Simulation summary

crystal	space group	system	method	defect formation energy (DFE) with EF at the center of the band gap, under defect-favoring growth conditions [eV]
Sb2O3	Pccn	H interstitial	the study of a defect (r²SCAN, against HSE06's band edges)	0.78